Calculations on a Ga atom (in C4H10Ga; bonded to 2 C, and to 2 O of the surface) of the adsorbed product of the step O-H* + GaEt3 → O-GaEt2* + C2H6 on SnO2(110) (rutile), hydroxylated, with 4.7 terminal OH/nm² and 4.7 bridging OH/nm² (adsorbed at a surface density of 0.78 × 10¹⁴ per cm²) with r²SCAN+rVV10 (remark: the product may have lower forms) yield a d(Ga–C) of 1.97 Å, a d_min(Ga_ads–O_surf) of 1.95 Å, a largest Ga(adsorbate)–O(surface) bond distance of 2.02 Å and a vertical position with respect to the top non-H surface atom prior to adsorption of 1.0 Å.